First-principles data

With DD-RSH-CAM, we obtain for interstitial Mn in In4AsP3 (space group P-43m) (an ordered alloy) (remark: this charge state isn't settled) a minimum Mn–P interatomic distance in charge state +2 of 2.53 Å.